Simulation summary

formula, space group, system, method, remark, result
"Ta-doped Cu(110) (one substitutional dopant, site 1.2 Å below the surface)", -, -, rev-vdW-DF2, -, Ta height above the topmost atoms of the clean surface -1.04 Å; distance of Ta from the ideal lattice position 0.12 Å; nearest-neighbor Ta–Cu distance 2.57 Å; Bader net atomic charge Q(Ta) 1.01 e; maximum host-atom displacement 0.16 Å
H_O in a-GaZnO (Ga:Zn = 1:1), -, "mean over 4 sites with 1 Ga + 2 Zn around the site, Fermi level at the conduction band minimum, against ½O2 and ½H2", HSE, a learned potential made the glass; not checked against measurements, ΔEf (charge +1) 3.77 eV
a-In-Zn-O (cation ratio In:Zn = 1:2), -, "O atom (neighbours Zn at 1.89 Å (which has 4 O), Zn at 1.89 Å (4 O), In at 2.03 Å (5 O); 2.69 Å from the defect) at an O vacancy holding one H (charge +1; as H on metal; the missing O was bonded to 1 In and 3 Zn; nearest metals Zn at 1.6 Å, Zn at 2.3 Å, In at 2.3 Å, Zn at 2.9 Å and Zn at 3.6 Å)", HSE06 ΔSCF on r2SCAN geometries, "not checked against measurements; a learned potential made the glass; includes a lasting rearrangement of the glass; without the cell's charged background, about 0.2 eV higher per unit of positive charge", ΔBE(O 1s) relative to the O mean in the defect-free film -0.20 eV
beta-Ga2O3, C2/m, "C on O's site next to Si on Ga's site, charge -1, on the O site with 4 Ga at 1.87 to 2.07 Å and the Ga site with 4 O at 1.84 to 1.87 Å, atom: C with 1 Si at 1.76 Å and 3 Ga at 1.95 to 2.00 Å, part of the defect", r2SCAN ΔSCF, such values missed their lab check, C 1s initial-state CLS vs. C_i (q = +4) -10.51 eV
the gas-phase ion-pair formation e⁻ + Ta(NMe2) → Ta⁺ + NMe2⁻ + e⁻, -, -, PBE0-D3(BJ)//ωB97X-D3(BJ), not checked against measurements; an atom's spin-orbit lowering may be too small, thermodynamic threshold (T = 0 K) 10.57 eV
amorphous In-Ga-Zn oxide (In:Ga:Zn = 1:3:2), -, "O atom (bonded to 1 In, 1 Ga and 2 Zn; 3.67 Å from the defect) at interstitial H (charge -1; as a hydroxyl; nearest metals Ga at 2.3 Å, Zn at 2.6 Å, Ga at 2.7 Å, Zn at 2.9 Å and Zn at 3.3 Å)", r²SCAN, "such values missed their lab check; a learned potential made the glass; metals trap two of the electrons, and in HSE06 such forms are almost never as stable as charge +1", ¹⁷O quadrupolar coupling constant C_Q -2.71 MHz; η (EFG) 0.58
amorphous InGaZnO4, -, "O atom (bonded to 2 In and 1 Ga at 1.95 to 2.13 Å), defect-free, quenched sample 8", HSE06 on r2SCAN geometries, such values missed their lab check; a learned potential made the glass, ¹⁷O quadrupolar coupling constant C_Q 3.11 MHz
"Pca2₁ Hf0.5Zr0.5O2 with 3.12% Be on cation sites, compensated by vacancies on 1.56% of O sites", -, "stress-free, one quasi-random Zr16Hf15BeO63 cell", r²SCAN, not checked against measurements, "isotropic aggregate bulk modulus, (KV + KR)/2 202 GPa; shear modulus G (VRH) 102 GPa"
isolated neutral Si–Lu diatomic system, -, "lowest electronic state found, classical scattering by the repulsive part of the potential, by centre-of-mass energy", scalar-relativistic PBE0, not checked against measurements, diffusion cross section at 100 eV 3.92 Å²; diffusion cross section at 300 eV 2.38 Å²; diffusion cross section at 1000 eV 1.22 Å²; diffusion cross section at 3000 eV 0.619 Å²
cubic diamond (C), -, "substitutional Na (Na_C), neutral, 3 unpaired electrons, 1e20 defects/cm³", r2SCAN + T-matrix and Boltzmann transport, "this method missed its lab check; leaves out scattering by the defect's spin or reorientation; rough, as a distortion around the defect is nearly unstable", lattice contribution to the thermal conductivity at 200 K 608 W m⁻¹ K⁻¹; lattice contribution to the thermal conductivity at 400 K 482 W m⁻¹ K⁻¹; lattice contribution to the thermal conductivity at 600 K 416 W m⁻¹ K⁻¹
α-cristobalite SiO2(101) surface with 4.9 single silanol groups per nm², -, "Xe atom (in FXe; bonded to F, and to O of the surface) of reacted XeF2 (split into FHOXe (with OH from the slab, with no bond to the surface) and F (on Si)), coverage 0.61 per nm²", r2SCAN on r2SCAN+rVV10 geometries, other products may be lower, atoms-in-molecules (AIM) charge on Xe in the ground state 1.09 e
gas-phase ligand exchange between SiBr4 and Zn(C2H5)2 to form SiBr3CH2CH3 and Zn(C2H5)Br, -, -, transition-state theory with Eckart tunneling on r2SCAN-D4//ωB97X-D3(BJ), not checked against measurements, log10 of the bimolecular rate constant in cm³/(molecule·s) at 100 °C (high-pressure limit) -27.0; log10 of the bimolecular rate constant in cm³/(molecule·s) at 200 °C (high-pressure limit) -24.5; log10 of the bimolecular rate constant in cm³/(molecule·s) at 300 °C (high-pressure limit) -22.9; log10 of the bimolecular rate constant in cm³/(molecule·s) at 400 °C (high-pressure limit) -21.8